Calculated properties

| compound | symmetry | case | functional | remark | result |
|---|---|---|---|---|---|
| zinc-blende GaAs | F-43m | Zr on Ga's site, charge 0, spin 1/2, about D2 symmetry, nucleus: As with 4 Ga at 2.44 to 2.46 Å, 6.2 Å from the atom with the most spin, mean of 4 alike | HSE06 | the isotropic part lacks core polarization; in a test radical the isotropic part was over 25% off the all-electron value | principal ⁷⁵As hyperfine value (smallest in size) 6.83 MHz; principal ⁷⁵As hyperfine value (middle in size) 7.04 MHz; principal ⁷⁵As hyperfine value (largest in size) 8.84 MHz |
| low quartz (silica) | - | Na<sub>i</sub>-Ga<sub>Si</sub> associate, charge +1, spin 1/2, about C1 symmetry, nucleus: O with 2 Si at 1.60 to 1.63 Å, 2.54 Å from the atom with the most spin | HSE06 | HSE06, which gave the structure, may spread the hole too far | net p spin on the atom (in its PAW sphere) 0.061 electrons |
| thermal ALD of Ru on Ru(10-11) from Ru(EtCp)2, then O2, then H2 | - | doses: 10 Pa for 2 s then 100 Pa for 10 s then 100 Pa for 10 s, with 5 s purges | a mean-field microkinetic model on rev-vdW-DF2 (worse than guessing on published processes) | this model missed its lab check; the model has no sink for the precursor's carbon, so any that stays limits growth; saturation is unsure, as dense layers rebuild the surface; the precursor may go on decomposing, so the real window may end far lower; the film may be impure | lowest temperature of the ALD window (scanned from 50 to 400 °C) 175 °C |
| Ge(100)-(2×1) whose dimer atoms each bear one H, after 6.3 O per nm² have adsorbed | - | removal of one surface atom as GeH(g), surface unit cell of 1.28 nm² | HSE06//r2SCAN+rVV10 | not checked against measurements; a rebuilt layer, which a real surface needn't reach; an upper bound | removal energy (at the easiest site found, with any ligands taken from the surface) 4.95 eV |
| SiO<sub>2</sub> on the Si<sub>3</sub>N<sub>4</sub> substrate | - | N atom (bonded to 2 Si at 1.61 to 1.64 Å with an angle of 117°; 0.0 Å from the defect's centre; 4.4 Å into the amorphous Si3N4 from the interface) at an N dangling bond (backed by two Si) (charge -1; 4.4 Å into the amorphous Si3N4 from the interface) in a stack | r2SCAN ΔSCF on HSE06 geometries | atoms' shifts narrowly missed their lab check; one small model of the interface | core-level N 1s binding-energy shift (relative to the same atom without the defect) -2.92 eV |
| W–N bond scission by H<sub>3</sub>PO<sub>4</sub>(aq) in the WO<sub>2</sub>(OH)-NHWO<sub>2</sub>OH cluster model of an oxidized W nitride surface | - | pathway with the entering group first bound to the metal, at 1 M etchant with 3 more explicit waters | ωB97M-V/C-PCM//B3LYP-D4 | this method missed its lab check; the vibrations don't confirm a saddle; the metal has fewer neighbors than in many solids, so may react far more easily than its film; the metal may hold too few waters; ωB97M-V's barriers on metals are below measured ones; forms with a further bridge, which can be much lower, were left out | Gibbs energy barrier at 25 °C (largest rise from the reactants or any minimum reached first) 37.5 kJ/mol; log10 of the Eyring rate per bond in s⁻¹ (25 °C, 1 mol/L of etchant) 6.2 |
| non-crystalline CaMgSi<sub>2</sub>O<sub>6</sub> | - | reaction Ca-O + NH3 → Ca-NH2 + H-O of one molecule with one Ca-O bond, at a representative 2.41 Å Ca–O bond, with the attacked Ca coordinated by 7 O, and the leaving O by 1 Si and 3 Ca at 98°, 101° and 161° to that bond | rev-vdW-DF2 on r2SCAN+rVV10 geometries | barely checked against measurements; a learned potential made the glass; other bonds change too; probably about 0.2 eV too low, to judge by coupled cluster on molecules; the search is unsure in glasses with a metal; the attacked bond doesn't fully break | activation barrier (from the molecule's lowest state beside the bond) 1.36 eV |
| gaseous Ti(CH2tBu)Cl3 | - | name: trichloro(neopentyl)titanium | ωB97M-V//ωB97X-D3(BJ) | - | Ti 3d share of the extra electron's orbital in the relaxed anion 79 %; Cl 3p share of the extra electron's orbital in the relaxed anion 12 %; share of the extra electron's orbital in the relaxed anion that lies outside the free atoms' occupied shells 7 %; root-mean-square radius of the extra electron's orbital in the relaxed anion 1.3 Å |
| monoclinic zirconia | P2<sub>1</sub>/c | Si<sub>Zr</sub>-Si<sub>Zr</sub> associate, spin-1/2 center with charge +1 and roughly C1 symmetry | r2SCAN on HSE06 geometries | - | net spin on all the O atoms 1.02 electrons; net spin on all the Si atoms -0.01 electrons; net spin on all the Zr atoms -0.02 electrons |
| cubic cobalt monosilicide (CoSi) | P2<sub>1</sub>3 | free-standing (110) slab, 0.62 nm thick,, 12 layers, Si on both surfaces, cut plane 0.58 Å above the next Co/Si layer, 3.7 F per nm² as an ordered adlayer on the top surface | PBEsol on rescaled r2SCAN geometries | functionals differ widely on its moments | density of states at the Fermi level (per atom of the conductor) 0.626 states/(eV atom) |
| H interstitial (H_i) near the interface, o-Hf<sub>0.5</sub>Zr<sub>0.5</sub>O<sub>2</sub>(100) on a-SiO<sub>2</sub> | - | z = 6.4 Å into a-SiO<sub>2</sub> (z = 0 at interface 1), nearest bonded atoms 1 O at q = +1 and 1 Si at q = -1 | HSE06 | one site in one model; its depth differs with its charge | net spin moment (charge state -1) 0.00 μB; length of the H atom's shortest bond, to Si (charge state -1) 1.491 Å; intrinsic atomic orbital (IAO) charge of the H atom (charge state -1) -0.23 e |
| single He atom inserted into amorphous TaN | - | average over structural models, each at its lowest-energy site | r2SCAN | a learned potential made the glass | distance from He to the nearest host atom 2.30 Å; coordination number of He 13.7 |
| aqueous-phase peracetic acid oxidation of the Ge-Si bond in a Ge(OH)F<sub>2</sub>-SiH<sub>3</sub> cluster representing SiGe | - | stepwise oxidative pathway, 1 M etchant, 3 added explicit waters | LC-ωPBE-D3(BJ)/SMD//B3LYP-D4 | this method missed its lab check | Gibbs energy of the reactant complex relative to the separated reactants (25 °C) 20.9 kJ/mol; Gibbs energy of the first intermediate relative to the separated reactants (with the bond broken and nothing in its place, 25 °C) 14.0 kJ/mol; Gibbs energy of the second transition state relative to the separated reactants (2 H transfers, 25 °C) 15.0 kJ/mol; Gibbs energy of the second intermediate relative to the separated reactants (with the bond broken and nothing in its place, 25 °C) -0.6 kJ/mol; Gibbs energy of the third transition state relative to the separated reactants (2 Ge-O bonds form, O-O breaks and H transfer, 25 °C) 67.8 kJ/mol; Gibbs energy of the product complex relative to the separated reactants (25 °C) -423.5 kJ/mol |
| tetragonal hafnium silicate (HfSiO<sub>4</sub>) | I4<sub>1</sub>/amd | P<sub>Si</sub>-P<sub>Si</sub> associate, charge +1, spin 1/2, about C1 symmetry, nucleus: P with 4 O at 1.54 Å, part of the defect, 3.47 Å from the atom with the most spin | PBEsol on HSE06 geometries | this charge is never the stable one | net spin on the atom (in its Voronoi cell) 0.003 electrons |
| cubic platinum dialuminide (PtAl<sub>2</sub>) | Fm-3m | unsupported nanowire of diameter 1.05 nm with its axis along [110], made, 21 atoms per unit cell, composition Al<sub>14</sub>Pt<sub>7</sub>, T = 300 K, transport along the wire axis | PBEsol + non-self-consistent spin-orbit coupling on rescaled r2SCAN geometries | not checked against measurements; partly reconstructed from the ideal cut | ballistic conductance 6.10 G₀; ballistic conductance per cross-sectional area 0.550 ×10¹⁵ S/m²; ratio to the bulk's ballistic conductance per area 0.642; ratio to the bulk's conductivity (at the same constant relaxation time) 0.507 |
| gaseous CoCp(C2Me2)(CO) | - | name: (2-butyne)(carbonyl)(cyclopentadienyl)cobalt | ωB97X-D3(BJ) | - | zero-point energy 4.926 eV |